compound & case & functional & remark & B···C separation of the attacked centre and the leaving atom [Å] & distance of the molecule's attacking hydrogen atom from the attacked boron atom [Å] & interatomic distance between the reacting molecule's attacking H and the migrating H [Å] & distance of the transferred hydrogen atom from the leaving carbon atom [Å] \\
\hline
non-crystalline SiBCN with 8 atom % H (represented by Si28B24N54C8H10) & reaction B-C + H2 → B-H + H-C of one molecule with one B-C bond, at one 1.64 Å bond picked for a low transition state, with the attacked B bonded to 1 N and 2 C, and the leaving C to 2 B and 2 Si at angles of 91°, 117° and 121° to the bond, in the product & r2SCAN+rVV10 & the glass is a bond-switching model & 2.87 & 1.20 & 2.09 & 1.10 \\